rutile TiO2 supercell (8 formula units) with 1 Hf substituting for Ti, coherent (110) epitaxy on MoO2, film symmetry Cm, indexed on the ideal rutile cell with a ≤ b
functional: PBEsol
remark: the same calculation in PBEsol on the r2SCAN+rVV10 structure missed its lab check; for one orientation of the dopants
optical permittivity along a: 6.12
optical permittivity along b: 6.12
optical permittivity along c: 7.65

perovskite SrTiO3 with 1 Al and 1 Nb both substituting for Ti per 4 formula units, stress-free P4/m structure, most stable ordering found, pseudocubic frame with a ≤ b ≤ c
functional: LDA
remark: the same calculation in PBEsol on the r2SCAN+rVV10 structure missed its lab check
optical permittivity along a: 5.47
optical permittivity along b: 5.47
optical permittivity along c: 5.56

perovskite SrTiO3 supercell of 4 formula units with 1 Ti replaced by Ca and 1 O removed, most favorable arrangement found, cell and ions relaxed, space group Cm (No. 8), referred to pseudo-cubic axes a ≤ b ≤ c
functional: PBEsol on r²SCAN+rVV10 geometries
remark: this method missed its lab check; the perovskite cell is partly reconstructed
optical permittivity along a: 4.82
optical permittivity along b: 4.79
optical permittivity along c: 4.54

La/Al co-doped SrTiO3 perovskite (1 La replacing Sr and 1 Al replacing Ti per 4 f.u.), lowest arrangement found, (001) film clamped to the lattice of SrMoO3, space group P1, pseudocubic axes a ≤ b
functional: PBEsol
remark: the same calculation in PBEsol on the r2SCAN+rVV10 structure missed its lab check; for one orientation of the dopants
optical permittivity along a: 5.52
optical permittivity along b: 5.55
optical permittivity along c: 5.65

perovskite YAlO3, stress-free, space group Pnma, pseudocubic axes a ≤ b ≤ c
functional: LDA
remark: the same calculation in PBEsol on the r2SCAN+rVV10 structure missed its lab check
optical permittivity along a: 4.05
optical permittivity along b: 4.18
optical permittivity along c: 4.18

rutile cell of 8 TiO2 formula units with substitution of 2 Sc for Ti and 2 F for O, most stable of the configurations tested, unstressed P1 structure, axes as in ideal rutile with a ≤ b
functional: PBEsol on r²SCAN+rVV10 geometries
remark: this method missed its lab check
optical permittivity along a: 5.80
optical permittivity along b: 5.78
optical permittivity along c: 6.63

anatase TiO2 with 2 Lu for Ti and 1 O vacancy in 8 formula units, lowest arrangement found, stress-free, space group P1, the ideal anatase cell's axes a ≤ b
functional: PBEsol
remark: the same calculation in PBEsol on the r2SCAN+rVV10 structure missed its lab check; the anatase cell is probably only metastable; the anatase cell is partly reconstructed
optical permittivity along a: 5.24
optical permittivity along b: 5.11
optical permittivity along c: 5.29

rutile cell of 8 TiO2 formula units with substitution of 1 W for Ti and 2 N for O, most stable ordering identified (Cm), optimized at zero stress, undistorted rutile axes labeled so that a ≤ b
functional: PBEsol on r²SCAN+rVV10 geometries
remark: this method missed its lab check
optical permittivity along a: 8.03
optical permittivity along b: 8.03
optical permittivity along c: 9.23

rutile TiO2, (111) film at -2% biaxial strain, space group C2/m, the ideal rutile cell's axes a ≤ b
functional: LDA
remark: the same calculation in PBEsol on the r2SCAN+rVV10 structure missed its lab check
optical permittivity along a: 7.56
optical permittivity along b: 7.56
optical permittivity along c: 8.75

TiO2/HfO2 superlattice (rutile phase, (001) stacking), repeated bilayers of 3 and 3 cation planes, free of stress, Pm symmetry, axes follow the ideal rutile cell, labeled so that a ≤ b
functional: PBEsol
remark: the same calculation in PBEsol on the r2SCAN+rVV10 structure missed its lab check; functionals give different space groups
optical permittivity along a: 5.68
optical permittivity along b: 5.60
optical permittivity along c: 6.48

In/F co-doped SrTiO3 perovskite (1 In replacing Ti and 1 F replacing O per 4 f.u.), lowest-energy configuration found, zero stress, space group P1, pseudocubic axes with a ≤ b ≤ c
functional: LDA
remark: the same calculation in PBEsol on the r2SCAN+rVV10 structure missed its lab check
optical permittivity along a: 5.37
optical permittivity along b: 4.96
optical permittivity along c: 5.24

perovskite SrTiO3 with 1 Ti replaced by Zr in a supercell of 4 formula units, (001) epitaxial film at a biaxial misfit strain of -2%, P4 phase, pseudocubic axes chosen so that a ≤ b
functional: LDA
remark: the same calculation in PBEsol on the r2SCAN+rVV10 structure missed its lab check; for one orientation of the dopants
optical permittivity along a: 5.77
optical permittivity along b: 5.77
optical permittivity along c: 5.51

rutile TiO2, (001) film strained 50% of the way to the lattice of MoO2, space group I-4, the ideal rutile cell's axes a ≤ b
functional: PBEsol
remark: the same calculation in PBEsol on the r2SCAN+rVV10 structure missed its lab check
optical permittivity along a: 6.52
optical permittivity along b: 6.52
optical permittivity along c: 8.43

lanthanum- and fluorine-doped TiO2 anatase (2 La in place of titanium and 2 F in place of oxygen in 8 formula units), most stable of the configurations tested, unstressed P-1 structure, axes as in ideal anatase with a ≤ b
functional: PBEsol
remark: the same calculation in PBEsol on the r2SCAN+rVV10 structure missed its lab check; the anatase cell is partly reconstructed
optical permittivity along a: 5.10
optical permittivity along b: 5.61
optical permittivity along c: 5.41

CaTiO3 (perovskite), (001) film at +3% biaxial strain, space group Pmn21, pseudocubic axes a ≤ b
functional: PBEsol
remark: the same calculation in PBEsol on the r2SCAN+rVV10 structure missed its lab check
optical permittivity along a: 5.51
optical permittivity along b: 5.51
optical permittivity along c: 5.93

Y/Al co-doped SrTiO3 perovskite (6 Y replacing Sr and 6 Al replacing Ti per 8 f.u.), single SQS, zero stress, space group Pm, pseudocubic axes a ≤ b ≤ c
functional: LDA
remark: the same calculation in PBEsol on the r2SCAN+rVV10 structure missed its lab check
optical permittivity along a: 4.60
optical permittivity along b: 4.67
optical permittivity along c: 4.55

superlattice of alternating (001) layers of rock-salt MgO and BeO, P21 structure at zero stress, 7 + 1 cation planes per period, a ≤ b (pseudocubic)
functional: PBEsol on r²SCAN+rVV10 geometries
remark: this method missed its lab check; functionals give different space groups
optical permittivity along a: 3.15
optical permittivity along b: 3.16
optical permittivity along c: 3.20

Ruddlesden-Popper Sr2TiO4, (001) film at 0% biaxial strain, space group I4/mmm, the ideal Ruddlesden-Popper cell's axes a ≤ b
functional: LDA
remark: the same calculation in PBEsol on the r2SCAN+rVV10 structure missed its lab check
optical permittivity along a: 5.14
optical permittivity along b: 5.14
optical permittivity along c: 4.85

rutile TiO2, (110) film strained 50% of the way to the lattice of WO2, space group Imma, the ideal rutile cell's axes a ≤ b
functional: LDA
remark: the same calculation in PBEsol on the r2SCAN+rVV10 structure missed its lab check
optical permittivity along a: 6.85
optical permittivity along b: 6.85
optical permittivity along c: 8.57

perovskite-type SrTiO3 with 1 Ti atom and 2 O atoms removed from a cell of 8 formula units, lowest-energy configuration found, zero stress, space group P1, pseudocubic axes with a ≤ b ≤ c
functional: LDA
remark: the same calculation in PBEsol on the r2SCAN+rVV10 structure missed its lab check
optical permittivity along a: 5.45
optical permittivity along b: 5.44
optical permittivity along c: 5.44

perovskite CaTiO3 with 1 Zr for Ti in 8 formula units, stress-free, space group P1, pseudocubic axes a ≤ b ≤ c
functional: LDA
remark: the same calculation in PBEsol on the r2SCAN+rVV10 structure missed its lab check
optical permittivity along a: 6.00
optical permittivity along b: 6.04
optical permittivity along c: 6.00

KNbO3 (perovskite), orthorhombic Amm2 film, (001) epitaxy, isotropic in-plane strain +2%, pseudocubic b ≥ a
functional: LDA
remark: the same calculation in PBEsol on the r2SCAN+rVV10 structure missed its lab check
optical permittivity along a: 5.21
optical permittivity along b: 5.21
optical permittivity along c: 5.85

anatase TiO2 with 4 In for Ti and 4 Ta for Ti in 8 formula units, lowest arrangement found, stress-free, space group P2/c, the ideal anatase cell's axes a ≤ b
functional: PBEsol on r²SCAN+rVV10 geometries
remark: this method missed its lab check
optical permittivity along a: 4.39
optical permittivity along b: 4.39
optical permittivity along c: 4.39

16-formula-unit anatase TiO2 cell containing 1 substitutional La_Ti and 1 interstitial H_i, lowest-energy configuration found, zero stress, space group Pm, axes of the ideal anatase cell with a ≤ b
functional: LDA
remark: the same calculation in PBEsol on the r2SCAN+rVV10 structure missed its lab check
optical permittivity along a: 6.55
optical permittivity along b: 6.37
optical permittivity along c: 5.91

Ruddlesden-Popper Sr3Zr2O7, (001) film at +2% biaxial strain, space group Cmc21, the ideal Ruddlesden-Popper cell's axes a ≤ b
functional: PBEsol on r²SCAN+rVV10 geometries
remark: this method missed its lab check
optical permittivity along a: 4.37
optical permittivity along b: 4.37
optical permittivity along c: 4.32

anatase TiO2 with 4 Sc for Ti and 2 O vacancies in 8 formula units, lowest arrangement found, stress-free, space group C2/m, the ideal anatase cell's axes a ≤ b
functional: PBEsol on r²SCAN+rVV10 geometries
remark: this method missed its lab check; the anatase cell is partly reconstructed
optical permittivity along a: 4.51
optical permittivity along b: 4.66
optical permittivity along c: 4.80

perovskite SrTiO3, (110) film at -2% biaxial strain, space group Imma, pseudocubic axes a ≤ b
functional: LDA
remark: the same calculation in PBEsol on the r2SCAN+rVV10 structure missed its lab check
optical permittivity along a: 6.38
optical permittivity along b: 6.38
optical permittivity along c: 6.33

rutile TiO2, (111) film strained 50% of the way to the lattice of SnO2, space group Cc, the ideal rutile cell's axes a ≤ b
functional: LDA
remark: the same calculation in PBEsol on the r2SCAN+rVV10 structure missed its lab check
optical permittivity along a: 7.09
optical permittivity along b: 7.09
optical permittivity along c: 8.71

perovskite BaSnO3, (001) film at -2% biaxial strain, space group I4/mcm, pseudocubic axes a ≤ b
functional: LDA
remark: the same calculation in PBEsol on the r2SCAN+rVV10 structure missed its lab check
optical permittivity along a: 4.68
optical permittivity along b: 4.68
optical permittivity along c: 4.76

8-formula-unit anatase TiO2 cell containing 1 substitutional Ba_Ti and 2 interstitial H_i, most stable arrangement identified, P1 cell fully relaxed at 0 GPa, ideal anatase axis convention with a ≤ b
functional: PBEsol
remark: the same calculation in PBEsol on the r2SCAN+rVV10 structure missed its lab check; its symmetry isn't settled
optical permittivity along a: 5.78
optical permittivity along b: 5.85
optical permittivity along c: 5.45

KTaO3 (perovskite), orthorhombic Amm2 film, (001) epitaxy, isotropic in-plane strain +2%, pseudocubic b ≥ a
functional: PBEsol
remark: the same calculation in PBEsol on the r2SCAN+rVV10 structure missed its lab check
optical permittivity along a: 5.00
optical permittivity along b: 5.00
optical permittivity along c: 5.26

anatase TiO2 supercell of 8 formula units with 2 Ti replaced by Pb and 2 O vacancies, most stable of the configurations tested, unstressed P-1 structure, axes as in ideal anatase with a ≤ b
functional: LDA
remark: the same calculation in PBEsol on the r2SCAN+rVV10 structure missed its lab check; the anatase cell is probably only metastable
optical permittivity along a: 5.47
optical permittivity along b: 5.07
optical permittivity along c: 5.69